According to PET-OMAD-S (machine-learned potential), TaNb5N6 (Cm) (+3% biaxial strain in the (001) plane) has a volume of 10.9 Å³ per atom.

At the r2SCAN level, hexagonal Laves phase ScOs2 (+1% uniaxial deformation along [1-100]) shows a volume of 16.6 Å³ per atom.